reaction Ta(N(CH3)2)2* → Ta(N(CH3)2)* + N(CH3)2* on Al-terminated Al3Ta(110) precovered with 17.2 Al per nm², 1.4 nm² cell
functional: rev-vdW-DF2
remark: a lower path, on which other bonds change too, may exist
stretched Ta-N bond length in the TS geometry (bond breaking): 3.27 Å
magnitude of the imaginary vibrational wavenumber at the saddle point, slab kept rigid: 34 1/cm
net adsorbate charge at the transition state from Bader analysis: -0.95 e
ZPE difference between transition state and initial state: -0.04 eV